Calculated properties

With r²SCAN, we obtain for Ni2Cu3SbO6 [C2/m] a net moment of 0.00 μB/atom.
With r2SCAN+U, we obtain for TiMnO4 [P-42_1m] a net moment of 0.00 μB/atom.
With r²SCAN, we obtain for Os3ScB2 [P6/mmm] a net moment of 0.00 μB/atom.
Calculations on InNi4Y [F-43m] with r²SCAN yield a net moment of 0.00 μB/atom.